At the r²SCAN level, W (Im-3m) (in shear on (001) along [100], other stresses relaxed) shows a shortest W–W bond length at peak stress among bonds present in the unstrained crystal of 2.58 Å and a maximum W-W distance at maximum stress among pairs that are neighbors at zero strain of 3.38 Å.